{"formula": "rhombohedral MoVB4", "sg": "R-3m", "xc": "r2SCAN meta-GGA", "cell volume per atom [Å³/atom]": 8.4}
{"formula": "BaCuNbSe4", "sg": "C2", "xc": "r2SCAN+rVV10", "cell volume per atom [Å³/atom]": 28.0}